Within r2SCAN, an In atom (bonded to 5 O; 2.86 Å from the defect) at an O vacancy holding two H (charge +2; as one H on metal and a hydroxyl; the missing O was bonded to 2 In, 1 Ga and 1 Zn; nearest metals Ga at 1.7 Å, Zn at 2.0 Å, In at 2.6 Å, In at 2.9 Å and Ga at 3.1 Å) in InGaZnO$_{4}$ (amorphous, low density, 5.53 g/cm³) (remark: such values missed their lab check, which had only other elements; a learned potential made the glass) is found to have a quadrupole coupling C_Q of ¹¹⁵In of 207 MHz and a field-gradient asymmetry η of 0.83.
Within r2SCAN, an In atom (bonded to 5 O; 3.29 Å from the defect) at interstitial H (charge -1; as H on metal; nearest metals Ga at 1.6 Å, Ga at 2.3 Å, Zn at 2.6 Å, Zn at 3.1 Å and Zn at 3.3 Å) in amorphous mixed oxide of indium, gallium and zinc in the atomic proportions 1:3:6 (remark: such values missed their lab check, which had only other elements; a learned potential made the glass; usually not the lowest form at this charge) is found to have a quadrupole coupling C_Q of ¹¹⁵In of 183 MHz and a field-gradient asymmetry η of 0.68.
An In atom (bonded to 5 O; 3.39 Å from the defect) at interstitial H (charge +1; as a hydroxyl; nearest metals Zn at 2.4 Å, In at 2.6 Å, Ga at 2.6 Å, In at 2.8 Å and In at 3.1 Å) in amorphous mixed oxide of indium, gallium and zinc in the atomic proportions 5:1:3 was studied in r2SCAN (remark: such values missed their lab check, which had only other elements; a learned potential made the glass; the sign means little, as η is near 1), where its quadrupole coupling C_Q of ¹¹⁵In equals -165 MHz and its field-gradient asymmetry η equals 0.91.
An In atom (bonded to 5 O; 3.45 Å from the defect) at interstitial H (charge -1; as H on metal; nearest metals In at 1.8 Å, In at 1.9 Å, In at 2.8 Å, In at 2.9 Å and In at 3.5 Å) in amorphous In2O3 was studied in HSE06 on r2SCAN geometries (remark: such values missed their lab check, which had only other elements; a learned potential made the glass; usually not the lowest form at this charge), where its quadrupole coupling C_Q of ¹¹⁵In equals -143 MHz.
Within r2SCAN, an In atom (bonded to 6 O; 3.67 Å from the defect) at an O vacancy holding one H (charge +1; as H on metal; the missing O was bonded to 2 In, 1 Ga and 1 Zn; nearest metals In at 2.1 Å, Zn at 2.2 Å, In at 2.2 Å, Ga at 2.5 Å and Zn at 3.0 Å) in amorphous In-Ga-Zn oxide (In:Ga:Zn = 2:1:1) (remark: such values missed their lab check, which had only other elements; a learned potential made the glass) is found to have a quadrupole coupling C_Q of ¹¹⁵In of -259 MHz and a field-gradient asymmetry η of 0.61.
An In atom (bonded to 5 O and 1 H; to 6 O without the defect; 2.03 Å from the defect) at an O vacancy holding two H (charge +2; as one H on metal and a hydroxyl; the missing O was bonded to 3 In and 1 Ga; nearest metals Ga at 1.7 Å, In at 2.3 Å, In at 2.6 Å, In at 2.9 Å and In at 3.3 Å) in amorphous mixed oxide of indium, gallium and zinc in the atomic proportions 3:1:1 was studied in r2SCAN (remark: such values missed their lab check, which had only other elements; a learned potential made the glass), where its quadrupole coupling C_Q of ¹¹⁵In equals 200 MHz and its field-gradient asymmetry η equals 0.89.
An In atom (bonded to 6 O; 2.96 Å from the defect) at interstitial H (charge +1; as a hydroxyl; nearest metals Ga at 2.3 Å, In at 2.6 Å, In at 2.8 Å, In at 3.0 Å and In at 3.0 Å) in indium gallium oxide (amorphous, 3 In per 1 Ga) was studied in r2SCAN (remark: such values missed their lab check, which had only other elements; a learned potential made the glass), where its quadrupole coupling C_Q of ¹¹⁵In equals 259 MHz and its field-gradient asymmetry η equals 0.48.
An In atom (bonded to 5 O at 2.05 to 2.25 Å) (the lower in coupling of 2 such) in amorphous In-Ga-Zn oxide (In:Ga:Zn = 4:2:3) (defect-free, quenched sample 6) was studied in HSE06 on r2SCAN geometries (remark: such values missed their lab check, which had only other elements; a learned potential made the glass), where its quadrupole coupling C_Q of ¹¹⁵In equals 147 MHz.
Within r2SCAN with semicore states, an In atom (bonded to 5 O at 2.09 to 2.17 Å) in amorphous In-Ga oxide (In:Ga = 1:2) (defect-free, quenched sample 2) (remark: such values missed their lab check, which had only other elements; a learned potential made the glass) is found to have a quadrupole coupling C_Q of ¹¹⁵In of 136 MHz.
An In atom (bonded to 5 O at 2.04 to 2.33 Å) in indium zinc oxide (amorphous, 1 In per 1 Zn) (quenched, defect-free, sample ID 2) was studied in LAK on r2SCAN geometries (remark: such values missed their lab check, which had only other elements; a learned potential made the glass; the sign means little, as η is near 1), where its quadrupole coupling C_Q of ¹¹⁵In equals -273 MHz.
An In atom (bonded to 6 O; 2.82 Å from the defect) at interstitial H (charge +1; as a hydroxyl; nearest metals Zn at 2.2 Å, In at 2.6 Å, In at 2.7 Å, In at 2.8 Å and In at 2.9 Å) in amorphous In-Ga-Zn oxide (In:Ga:Zn = 10:1:1) was studied in HSE06 on r2SCAN geometries (remark: such values missed their lab check, which had only other elements; a learned potential made the glass), where its quadrupole coupling C_Q of ¹¹⁵In equals -268 MHz.
An In atom (bonded to 5 O; 2.86 Å from the defect) at interstitial H (charge +1; as a hydroxyl; nearest metals In at 2.4 Å, In at 2.6 Å, In at 2.8 Å, In at 2.9 Å and In at 3.4 Å) in amorphous mixed oxide of indium, gallium and zinc in the atomic proportions 3:1:2 was studied in r2SCAN (remark: such values missed their lab check, which had only other elements; a learned potential made the glass; the sign means little, as η is near 1), where its quadrupole coupling C_Q of ¹¹⁵In equals 118 MHz and its field-gradient asymmetry η equals 0.98.
Within HSE06 on r2SCAN geometries, an In atom (bonded to 6 O; 2.25 Å from the defect) at an O vacancy holding two H (charge 0; as two H on metals; the missing O was bonded to 4 In; nearest metals In at 2.3 Å, In at 2.6 Å, In at 2.6 Å, In at 2.8 Å and Zn at 3.0 Å) in indium zinc oxide (amorphous, 1 In per 2 Zn) (remark: such values missed their lab check, which had only other elements; a learned potential made the glass) is found to have a quadrupole coupling C_Q of ¹¹⁵In of -140 MHz.
Within HSE06 on r2SCAN geometries, an In atom (bonded to 6 O; 3.49 Å from the defect) at an O vacancy holding two H (charge +2; as one H on metal and a hydroxyl; the missing O was bonded to 4 In; nearest metals In at 2.1 Å, In at 2.2 Å, In at 2.7 Å, In at 3.1 Å and In at 3.5 Å) in indium zinc oxide (amorphous, 2 In per 1 Zn) (remark: such values missed their lab check, which had only other elements; a learned potential made the glass) is found to have a quadrupole coupling C_Q of ¹¹⁵In of -177 MHz.
Within LAK on r2SCAN geometries, an In atom (bonded to 6 O; 3.22 Å from the defect) at an O vacancy holding two H (charge 0; as two H on metals; the missing O was bonded to 1 In and 2 Ga; nearest metals Ga at 1.8 Å, In at 2.1 Å, Ga at 2.5 Å, Zn at 3.3 Å and Ga at 3.4 Å) in amorphous mixed oxide of indium, gallium and zinc in the atomic proportions 2:3:1 (remark: such values missed their lab check, which had only other elements; a learned potential made the glass) is found to have a quadrupole coupling C_Q of ¹¹⁵In of -215 MHz.
Within r2SCAN, an In atom (bonded to 6 O; 3.80 Å from the defect) at interstitial H (charge +1; as a hydroxyl; nearest metals Ga at 2.4 Å, In at 2.6 Å, Zn at 2.6 Å, Ga at 2.8 Å and In at 3.1 Å) in amorphous mixed oxide of indium, gallium and zinc in the atomic proportions 3:2:1 (remark: such values missed their lab check, which had only other elements; a learned potential made the glass) is found to have a quadrupole coupling C_Q of ¹¹⁵In of -257 MHz and a field-gradient asymmetry η of 0.85.
Within LAK on r2SCAN geometries, an In atom (bonded to 5 O; 2.72 Å from the defect) at interstitial H (charge +1; as a hydroxyl; nearest metals Ga at 2.4 Å, In at 2.7 Å, In at 2.7 Å, Ga at 2.9 Å and Ga at 3.1 Å) in amorphous mixed oxide of indium, gallium and zinc in the atomic proportions 4:1:1 (remark: such values missed their lab check, which had only other elements; a learned potential made the glass) is found to have a quadrupole coupling C_Q of ¹¹⁵In of -130 MHz.